Computed values

PBEsol ΔSCF on r2SCAN+rVV10 geometries run on adsorbate-free Co(0001), surface Co atom (bonded to 9 Co, and to O of the adsorbate; 0.1 Å above the adsorbate-free surface's top heavy atom) beside intact adsorbed H2O, adsorbate coverage of 1.19 per nm² (remark: about the mean of a spin-split line) finished: core-level Co 2p3/2 binding-energy shift (relative to the substrate's own line) = -0.15 eV